Calculated properties

| Crystal | System | Functional | Remark | Result |
|---|---|---|---|---|
| an extra Ir atom in amorphous SiO2 | mean over cells' lowest sites | r²SCAN | not checked against measurements; a learned potential made the glass; inside a band | transition level above valence band (+3/+2) -0.60 eV |
| C-type yttrium oxide | Pd substituting for Y, on the 8a site with 6 O neighbours at a mean 2.28 Å | HSE | - | zero phonon line (electron capture at charge 0) 3.19 eV; relaxation energy (electron capture at charge 0) 1.50 eV; mean phonon energy (electron capture at charge 0) 61 meV; lower bound on the Huang Rhys factor (electron capture at charge 0) 24.5; classical barrier to nonradiative capture (electron capture at charge 0) 0.47 eV; emission peak if radiative (electron capture at charge 0) 1.68 eV |
| In-Ga-Zn oxide (amorphous, 1:3:6 metal atomic ratio) | In atom (bonded to 6 O; 3.57 Å from the defect) at interstitial H (charge -1; as H on metal; nearest metals Ga at 1.6 Å, Zn at 2.0 Å, Zn at 2.1 Å, Zn at 3.2 Å and Zn at 3.3 Å) | r²SCAN | not checked against measurements; a learned potential made the glass; usually not the lowest form at this charge; without the cell's charged background, about 0.2 eV higher per unit of positive charge; with the core hole its sign may differ | initial-state In 1s binding-energy shift (relative to its element's mean in the defect-free film) -0.21 eV; initial-state In 1s binding-energy shift (relative to the same atom without the defect) -0.42 eV |
| amorphous SiO2 with 4.1 OH/nm² | reaction O-[C6H15Si]* + MoO2Cl2 → O-MoOCl2(O[C6H15Si])* at a full inhibitor layer of butyl(dimethylamino)dimethylsilane (bound by SiMe2(nBu)(NMe2) + H* → SiC6H15* + C2H7N; 2.1 per nm²), 1.45 nm² cell | ωB97M-V//r²SCAN+rVV10 | not checked against measurements; one patch of a glass that a learned potential made; the slab has a lower form | transition-state energy (relative to the separated reactants) 1.37 eV; activation barrier (from the adsorbed state) 1.94 eV; reaction energy (from the separated reactants to the adsorbed products) -0.42 eV |